At the RPBE on r2SCAN+rVV10 geometries level, one scandium atom on free-standing monolayer 1H-MoTe2 with oxygen in place of one tellurium of the upper face (remark: not checked against measurements; the highest hop lies on one face, not in the crossing; at its deepest site the atom has taken the place of one Mo, which it pushed off) shows an activation energy for penetration of the sheet from its lowest-energy site of 2.83 eV.

At the RPBE on r2SCAN+rVV10 geometries level, Nb adatom on a free-standing 1T-SnS2 monolayer containing a single top-layer S vacancy (remark: not checked against measurements; may not be converged) shows an activation energy for penetration of the sheet from its lowest-energy site of 2.77 eV.